DFT results

With r²SCAN + Boltzmann transport with a constant relaxation time, we obtain for Hf2Ga3 [No. 43] (r2SCAN structure, axes c < a < b) (remark: this method missed its lab check on Hall coefficients for a constant mean free path) an ordinary R_H (B ∥ a, B → 0, 295 K) of 2.40 ×10⁻¹⁰ m³/C, an ordinary Hall coefficient R_0 at 295 K in a weak field parallel to b (negative for electron-like carriers) of 0.679 ×10⁻¹⁰ m³/C, a low-field ordinary Hall coefficient R_H at 295 K for B ∥ c of 6.14 ×10⁻¹⁰ m³/C and a direction-averaged ordinary low-field Hall coefficient R_H at 295 K (negative for electrons) of 3.07 ×10⁻¹⁰ m³/C.
With r²SCAN + Boltzmann transport with a constant relaxation time, we obtain for Ba3Ge5 [No. 63] (r2SCAN structure, axes b < a < c) (remark: this method missed its lab check on Hall coefficients for a constant mean free path; a component's sign depends on the scattering that is assumed) an ordinary R_H (B ∥ a, B → 0, 295 K) of 9.78 ×10⁻¹⁰ m³/C, an ordinary Hall coefficient R_0 at 295 K in a weak field parallel to b (negative for electron-like carriers) of 7.91 ×10⁻¹⁰ m³/C, a low-field ordinary Hall coefficient R_H at 295 K for B ∥ c of 0.417 ×10⁻¹⁰ m³/C and a direction-averaged ordinary low-field Hall coefficient R_H at 295 K (negative for electrons) of 6.04 ×10⁻¹⁰ m³/C.